First-principles data

In-doped wurtzite AlN with In on 16.7% of cation sites, (0001) epitaxial film, biaxial strain of +1%, alloy modelled by one Al40In8N48 SQS, spatially uniform P reversal passing through hexagonal BN-like layers / DFT (PBEsol) (remark: not checked against measurements) / polarization reversal barrier 402.7 meV per formula unit / E_reversed − E_initial (dopants fixed in place) 0.2 meV per formula unit / ½ΔP on switching, c-axis component 125.2 μC/cm²
SiO2 on Si(001) (model 2), Si atom (bonded to 1 H at 1.48 Å, 2 O at 1.61 to 1.64 Å and 1 Si at 2.36 Å; bonded to the added H; 0.6 Å into the Si from the interface) at a regular Si-Si bond with added 2 H (charge 0; 1.3 Å into the Si from the interface) in a stack / hybrid DFT (HSE06) (remark: one small model of the interface; atoms move off their sites; the named bond stays whole, and another breaks) / IAO-derived net atomic charge q(Si) in the ground state 1.12 e
InGaZnO4 (P2/m), Al on Ga's site next to Sn on In's site, Ga and Zn ordered in rows, charge +1, on the In site with 6 O at 2.17 to 2.23 Å / DFT (r2SCAN) (remark: such values missed their lab check) / O 1s binding energy shift relative to defect-free bulk in the initial-state approximation (single atom 3.8 Å from the defect centre) 0.60 eV
Si (silicon) (Fd-3m), Bi substituting for Si at an extrinsic stacking fault (ESF) on (111), 0 charge state, dopant plus its carrier as at high doping levels, with respect to its bulk site / r2SCAN (VASP) (remark: not checked against measurements) / site energy at 1.2 Å from the fault center (cubic stacking) -0.011 eV / site energy ΔE in a hexagonal (ABA) stacking environment, 2.0 Å from the central plane of the planar defect -0.036 eV / site energy ΔE in a hexagonal (ABA) stacking environment, 4.3 Å from the central plane of the planar defect -0.042 eV / site energy at 5.1 Å from the fault center (cubic stacking) -0.038 eV / site energy at 13.8 Å from the fault center (cubic stacking) 0.000 eV
amorphous In-Ga-Zn oxide (In:Ga:Zn = 4:1:1), In atom (bonded to 5 O; to 6 O without the defect; 2.85 Å from the defect) at an O vacancy holding one H (charge -1; as H on metal; the missing O was bonded to 3 In and 1 Zn; nearest metals Ga at 1.7 Å, In at 1.7 Å, In at 2.5 Å, In at 2.9 Å and Zn at 3.2 Å) / DFT (r2SCAN) (remark: such values missed their lab check, which had only other elements; a learned potential made the glass; metals trap two of the electrons, and in HSE06 such forms are almost never as stable as charge +1) / C_Q(¹¹⁵In) 284 MHz / η_Q 0.87
gas-phase ligand-exchange reaction NbBr5 + Al(C2H5)3 → Nb(C2H5)Br4 + Al(C2H5)2Br / ωB97M-V//ωB97X-D3(BJ) (remark: not checked against measurements) / enthalpy change at 298 K from the separated reactants to the singlet activated complex of step 2 of 2 -75.6 kJ mol⁻¹
substitutional O at a site 4.5 Å below the Ti(0001) surface, O displaced from the lattice site after relaxation / rev-vdW-DF2 (remark: magnetic, but relaxed without spin) / vertical position of O above the clean surface's outermost atoms -3.37 Å / O displacement from the ideal lattice site 2.04 Å / d_min(O–Ti) 2.04 Å / Bader effective charge of O -1.38 e / maximum host-atom displacement Δr_max 0.18 Å
MoRhP (Pnma), r2SCAN-relaxed structure, b < a < c / LAK / product of bulk resistivity and electron mean free path for current along a, with constant mean free path 34.0 ×10⁻¹⁶ Ω m² / product of bulk resistivity and electron mean free path for current along b, with constant mean free path 18.7 ×10⁻¹⁶ Ω m² / ρ₀λ product along c (constant mean free path approximation) 49.0 ×10⁻¹⁶ Ω m² / ρλ product (constant mean free path, from the direction-averaged conductivity) 29.0 ×10⁻¹⁶ Ω m²
reaction GaF2Cl(g) + e⁻ → GaFCl(g) + F⁻(g) / CCSD(T)//ωB97X-D3(BJ) (remark: not checked against measurements) / thermochemical reaction threshold ΔE(0 K) 1.93 eV
gas-phase dissociative ionization e⁻ + SeH(iPr) → Se(iPr) + H⁺ + 2 e⁻ / PBE0-D3(BJ)//ωB97X-D3(BJ) (remark: not checked against measurements) / thermochemical reaction threshold ΔE(0 K) 16.77 eV
Ti at the Σ7 (21-30)[0001] symmetric tilt grain boundary in hcp Ru, substitutional (Ru replaced), solute loading 1.64 atoms per nm² / DFT (r2SCAN) / nearest-neighbor Ti-Ru distance (shortest) 2.66 Å / Q_Bader of solute Ti 1.49 e / GB expansion along the plane normal, referenced to the clean GB 0.03 Å
gas-phase dissociation SiEt⁺ → Si + C2H5⁺ / ωB97M-V//ωB97X-D3(BJ) (remark: not checked against measurements) / D(0 K) 4.26 eV